DFT results

formula & theory & remark & adsorption free energy in the harmonic approximation at 200 °C and 10 Pa [eV] & adsorption free energy in the harmonic approximation at 300 °C and 10 Pa [eV] & adsorption free energy in the harmonic approximation at 400 °C and 10 Pa [eV] \\
\hline
CH$_{2}$CCHCCH/Mo(110) & r²SCAN+rVV10//rev-vdW-DF2 & the same calculation in rev-vdW-DF2 missed its lab check on binding energies & -5.02 & -4.69 & -4.37 \\